At the r2SCAN+rVV10 level, the BrSb5Sr8(100) surface in No. 82 (remark: may be polar) shows a surface energy γ of 0.79 J/m².
According to r2SCAN+rVV10, Zr6TlAl6C9Sb2 in P-3m1 (no spin) has a theoretical density of 6.03 g/cm³, an E_coh of 6.28 eV per atom and a D(EF) of 0.212 per eV per atom.
According to r2SCAN, HfFe7Co16Sn7P in F-43m has a shear modulus G of 84 GPa and a Young's modulus E of 219 GPa.
At the HSE06 level, beryllium aluminum tin arsenide (BeAl2SnAs4) in No. 82 shows a computed Eg of 1.55 eV.
According to PBEsol, titanium lead boride (Ti2PbB2) in No. 187 has a B0 of 154 GPa.
At the a learned potential, on a structure that the potential relaxed and DFT didn't level, Mn19ReN20 in P4/mmm shows a volume of the MLFF-optimized structure without DFT optimization of 10.00 Å3/atom, an E_f (MLIP energy and geometry, not DFT-relaxed) of -0.226 eV per atom and a MLIP energy above competing phases (MLIP-relaxed structure, no DFT relaxation) of 110 meV atom⁻¹.
At the r2SCAN level, C3In2N6 in No. 167 shows an E_f of -0.04 eV per atom.
According to r2SCAN, lead zirconium technetium oxide (Pb2ZrTcO6) in No. 14 has an E_f of -2.10 eV per atom.
According to r2SCAN+rVV10, WAs2Se2 in P3m1 has a theoretical density of 7.16 g/cm³ and an E_coh of 4.30 eV per atom.
According to the study of a defect (r2SCAN+rVV10, along one configuration coordinate), a Sb substitutional on Te in chalcopyrite InLiTe2 has a width of the acceptor-related luminescence band at room temperature of 0.31 eV and a Huang-Rhys factor of the defect of 13.0.
At the r2SCAN level, Hf4TaN4 in I4/m shows a B0 of 263 GPa.
In the lab, CsNO3 (P31) shows a formation enthalpy of -118.11 kcal/mol (298 K). According to r2SCAN+rVV10, CsNO3 in No. 59 has an E_f of -1.14 eV per atom.
At the r2SCAN level, the (101) face of scandium titanium tungsten nitride (Sc4Ti3WN8) in No. 59 shows a surface energy γ of 1.95 J/m².
According to HSE06+D3, Mg2SnGeAs4 in I-42m has an E_f of -0.29 eV per atom.
At the r2SCAN level, an interstitial He atom in lanthanum ruthenium phosphide (LaRu2P2) in No. 139 shows a M_tot(host cell + one He atom) − M_tot(host cell) of 0.00 μ_B.
According to HSEsol, CdCu16PoSi7Te32Zn7 in No. 8 has a net spin moment of 0.00 μ_B/atom.
At the HSE06+D3 level, magnesium ruthenium iodide (Mg3RuI8) in No. 10 shows an E_f of -0.97 eV per atom.
At the r2SCAN level, P on S's site in Cs2PdSi5S12 in I4/mcm shows a width of the acceptor-related luminescence band at room temperature of 0.43 eV and a Huang-Rhys factor of the defect of 7.6.
At the r2SCAN+D4 level, the (11-20) face of niobium sulfide (Nb2S) in No. 194 (remark: perhaps lowered by a distortion) shows a surface energy γ of 1.77 J/m².
At the r2SCAN+U level, holmium manganese oxide (HoMn2O4) in No. 10 (remark: 4f moments left out) shows a largest atom-resolved magnetic moment of 3.96 μ_B, a μ_0M_s of 0.00 T and a FM stabilisation energy against the most favourable competing order of -44 meV per magnetic atom.
According to r2SCAN+rVV10, strontium yttrium sulfide (Sr2YS3) in No. 194 has a largest atom-resolved magnetic moment of 0.22 μ_B, a μ_0M_s of 0.00 T and a FM stabilisation energy against the most favourable competing order of -13 meV per magnetic atom.
According to r2SCAN+U, CoO12Rb2Te3 in No. 212 has an energy required to liberate one O2 molecule of 0.92 eV per molecule and a relative mass loss Δm/m0 for the first O2 release step of 2.0 %.
According to r2SCAN, cesium erbium arsenide (Cs3ErAs2) in No. 72 (remark: 4f moments left out) has a net spin moment of 0.00 μ_B/atom.
According to r2SCAN+rVV10, B2C2Ca in No. 140 has a cell volume per atom of 10.5 Å3/atom.
At the HSE06 level, Li2S2Se2SnZn in No. 7 shows a computed Eg of 2.95 eV.
According to r2SCAN, strontium palladium arsenide (SrPd2As2) in No. 139 has a B0 of 94 GPa.
At the r2SCAN level, tantalum iridium silicide (TaIrSi) in No. 216 shows a shear modulus G of 94.7 GPa and a Young's modulus E of 250 GPa.
According to r2SCAN, intermetallic Eu3Ag2 in No. 148 has a largest atom-resolved magnetic moment of 6.97 μ_B, a μ_0M_s of 1.67 T, an absolute DOS spin polarization at EF of 58 % and a FM stabilisation energy against the most favourable competing order of 6 meV per magnetic atom.
According to r2SCAN, the (111) surface of Pd3Cu in Pm-3m (slab: large) has a ΔE_F* (r2SCAN) of 0.17 eV.
At the r2SCANh level, potassium titanium sulfide (K2Ti2S5) in No. 15 shows a cell volume per atom of 24.2 Å3/atom.
At the PBEsol level, the neutral N vacancy in N16O9WZr15 in No. 146 (N-rich) shows a formation energy of 0.88 eV.
At the r2SCAN level, protactinium germanide (PaGe) in No. 62 shows a theoretical density of 11.02 g/cm³, a signed distance to the hull of all other phases (positive above) of 108 meV atom⁻¹, an E_coh of 5.56 eV per atom and a D(EF) of 1.69 per eV per atom.